DFT results

P-4m2 InGaSb2(100) [zincblende (110)] on P21/c Pb2O3(100); r2SCAN+rVV10; work of separation 0.646 J/m²; shortest distance across 1.77 Å; interface dipole -0.0932 eV
orthorhombic Cu3Ge (100)/monoclinic ZrTe3 (001); r2SCAN+rVV10; work of separation 0.696 J/m²; shortest distance across 2.69 Å; contact potential -0.154 eV
orthorhombic SrHfO3 (101)/tetragonal Ca2ZnN2 (001); r2SCAN+rVV10; work of separation 1.35 J/m²; shortest distance across 2.23 Å; interface dipole 2.48 eV
tetragonal ZnSiAs2 (101)/cubic BaSnO3 (110), fit 2; r2SCAN+rVV10; work of separation 1.02 J/m²; shortest distance across 1.69 Å; interface dipole 0.653 eV
R-3m TlErS2(0001) on R-3m NaErS2(0001); r2SCAN+rVV10; work of separation 0.888 J/m²; shortest distance across 3.01 Å; interface dipole 1.66 eV
cubic NbO (100)/trigonal Ta2C (01-11), fit 2; r2SCAN+rVV10; work of separation 4.27 J/m²; shortest distance across 2.22 Å; contact potential -1.47 eV
TiO2-ended SrTiO3 (001)–Co (0001) interface; r2SCAN+rVV10 (remark: this method failed a lab check: a work of adhesion's change between two substrates); work of separation 1.42 J/m²; work of adhesion (at most twice the metal's surface energy) 1.42 J/m²; contact angle 116 degrees
tetragonal AlInAs2 (100) [zincblende (110)]/cubic Lu2Ti2O7 (110); r2SCAN+rVV10; work of separation 0.643 J/m²; shortest distance across 1.74 Å; interface dipole 0.268 eV
orthorhombic Nb2C (100)/δ-Ni2Si (001); r2SCAN+rVV10; work of separation 4.56 J/m²; shortest distance across 1.97 Å; contact potential -1.26 eV
orthorhombic SrGa2Te4 (110)/α-GaGeTe (0001), fit 2; r2SCAN+rVV10; work of separation 0.147 J/m²; shortest distance across 3.63 Å; interface dipole 0.0601 eV
rhombohedral NaErS2 (10-14)/cubic BaSnO3 (110); r2SCAN+rVV10; work of separation 0.940 J/m²; shortest distance across 2.17 Å; interface dipole 0.253 eV
ε-GaSe (0001)/trigonal MgBr2 (0001); r2SCAN+rVV10; work of separation 0.220 J/m²; shortest distance across 3.94 Å; interface dipole 0.113 eV
hexagonal NbSi2 (0001)/fcc Pt (111); r2SCAN+rVV10; work of separation 5.25 J/m²; shortest distance across 2.34 Å; contact potential -1.69 eV
tetragonal Bi2O2Se (101)/orthorhombic Ta3N5 (023); r2SCAN+rVV10; work of separation 1.02 J/m²; shortest distance across 1.93 Å; interface dipole -1.61 eV
cubic Xe (111)/trigonal Ge2Sb2Te5 (0001); r2SCAN+rVV10; work of separation 0.179 J/m²; shortest distance across 4.35 Å; interface dipole -0.137 eV
hexagonal NdGa2 (0001)/hexagonal LaGa2 (0001), fit 4; r2SCAN+rVV10; work of separation 3.22 J/m²; shortest distance across 3.26 Å; contact potential -0.864 eV